r²SCAN ΔSCF on HSE06 geometries predicts that a Si atom (bonded to 4 O at 1.58 to 1.69 Å; 2.7 Å from the defect's centre; 1.0 Å into the amorphous SiO2 from the interface) at an O vacancy with added H (charge +1; 0.4 Å into the orthorhombic Hf0.5Zr0.5O2 from the interface) in a stack of orthorhombic Hf0.5Zr0.5O2(100) on amorphous SiO2 (remark: atoms' shifts narrowly missed their lab check; one small model of the interface; the alloy is an ordered stand-in; includes a wider rearrangement of the stack; the frozen core made Si's shifts 12% too large in test molecules) has a Si 2p binding energy shift relative to the average inside the defect-free amorphous SiO$_2$ of 0.41 eV. r2SCAN gives an In atom (bonded to 5 O; 2.59 Å from the defect) at interstitial H (charge -1; as a hydroxyl; nearest metals Zn at 2.5 Å, Zn at 2.5 Å, In at 2.6 Å, In at 2.9 Å and In at 3.1 Å) in amorphous InZnO_x (In/Zn = 1/1) (remark: such values missed their lab check, which had only other elements; a learned potential made the glass; it may ionize in a larger cell; metals trap two of the electrons, and in HSE06 such forms are almost never as stable as charge +1; includes a lasting rearrangement of the glass) a QCC C_Q for In-115 of -216 MHz and a quadrupolar asymmetry of 0.29.